| formula | system | theory | remark | result |
|---|---|---|---|---|
| amorphous Al2O3 with 7.2 OH per nm² | reaction C4H11O3Si* + H* → Si(nBu)(OH)3 at a full inhibitor layer of butyltrihydroxysilane (bound by Si(nBu)(OH)3 + OH* → SiC4H11O3* + H2O; 3.6 per nm²), 1.11 nm² cell | ωB97M-V//r²SCAN+rVV10 | r2SCAN+rVV10 missed its lab check on layers' densities and losses; one patch of a glass that a learned potential made; the slab has a lower form | reaction barrier 0.98 eV; ΔE_rxn to the adsorbed products 0.75 eV; E_rxn, separated final state 2.71 eV; by-product desorption energy 1.96 eV |
| H-terminated Si(100)-(2×1) with one H per dimer atom | reaction Si-H* + SiMe3(NEt2) → Si-SiMe3* + HNEt2 (ligand exchange on a hydrogen-ended surface), 1.18 nm² cell | RPBE//r²SCAN+rVV10 | not checked against measurements | energy barrier measured from the adsorbed state 1.57 eV; energy of the transition state above the separated reactants 2.01 eV; reverse activation energy from the adsorbed products 1.54 eV; overall barrier height, largest energy difference between any state and a later, higher one, counting desorption 2.01 eV |
| Si0.5Ge0.5(100)-2×1 with one H saturating the dangling bond of each dimer atom | etch step (*Ge)(*Si)Si(OH)2 + H2O(g) → (*Si)Si(OH)3 + *GeH (H2O breaking the Si-Ge back bond; once the site has reacted with 1 H2O), at the Si that starts bonded to O at 1.64, O at 1.65, Si at 2.36 and Ge at 2.40 Å, whose 2.40 Å bond breaks, 1.22 nm² cell | HSE06-D3(BJ)//r²SCAN+rVV10 | r2SCAN+rVV10 missed its lab check on barriers; one random arrangement of the alloy | activation energy Ea with respect to the adsorbed reactant state 1.15 eV; ΔETS vs. isolated reactants 0.69 eV; backward barrier 1.22 eV |
| alpha-cristobalite SiO2 (101) surface, single silanol coverage 4.9 /nm² | reaction O-H* + Ir(MeCp)(chd) → O-Ir(chd)* + MeCpH (first ligand exchange; chd = 1,3-cyclohexadiene), 1.63 nm² cell | rev-vdW-DF2//r²SCAN+rVV10 | r2SCAN+rVV10 missed its lab check on barriers | energy barrier measured from the adsorbed state 1.41 eV; energy of the transition state above the separated reactants 0.62 eV; reverse activation energy from the adsorbed products 0.57 eV; overall barrier height, largest energy difference between any state and a later, higher one, counting desorption 2.21 eV |
| otherwise H-covered Ge(001)-2×1, strained by −3.0% in its plane | reaction B2H6(g) → BH3* + BH3(g) (dissociative adsorption) at the two atoms of one dimer (bare Ge and bare Ge), 2.41 nm² cell | r²SCAN+rVV10 | this method missed its lab check on barriers; a lower path may exist; no saddle was found | energy barrier measured from the adsorbed state 1.41 eV; overall barrier height, largest energy difference between any state and a later, higher one, counting desorption 1.41 eV |
| AlN(10-10), with one NH2 on each top Al and one H on each top N | reaction N-AlEt2* + H → N-AlEt* + C2H6 (ligand's removal by a hydrogen atom; following N-H* + AlEt3 → N-AlEt2* + C2H6; the grafted Al is bonded to one N and one NH2 of the surface), 0.93 nm² cell | rev-vdW-DF2//r²SCAN+rVV10 | not checked against measurements | energy barrier measured from the adsorbed state 0.50 eV; energy of the transition state above the separated reactants 0.29 eV; reverse activation energy from the adsorbed products 2.04 eV; overall barrier height, largest energy difference between any state and a later, higher one, counting desorption 0.50 eV |
| YF3(010) | ligand transfer F* + Al(CH3)3 → CH3* + AlF(CH3)2, which hands CH3 to a top Y atom (originally bonded to 8 F), 1.66 nm² cell | RPBE//r²SCAN+rVV10 | r2SCAN+rVV10 missed its lab check on barriers; a higher saddle may lie on the way; a lower path may exist; the saddle may be that of another motion | energy barrier from the adsorbed state 0.87 eV; ΔETS (relative to the separated reactants) 0.93 eV; reverse activation energy from the adsorbed products 0.63 eV; maximum energy climb along the path through desorption, from any state to a later one 0.93 eV |
| β-Si3N4(0001) with 6.0 NH2 and 6.0 NH per nm² | etch step (*N)2(*NH)SiBr + H2O(g) → (*N)2SiBr(OH)···*NH2 (H2O adding across the Si-N back bond (to *NH)), 1.50 nm² cell | r²SCAN+rVV10 | this method missed its lab check on barriers; a lower path may exist | activation energy Ea with respect to the adsorbed reactant state 2.05 eV; ΔETS vs. isolated reactants 1.50 eV |